First-principles data

SOGGA11 gives CaMn2P2 [I4/mmm] (no spin) a DOS within ~0.4 eV of EF of 1.017 states/eV per atom.